{"formula": "Al6N5P", "sg": "Cm", "case": "-2% biaxial strain in the (001) plane", "xc": "HSE06@PBE", "calculated smallest valence-to-conduction band gap at the same k-point [eV]": 1.411}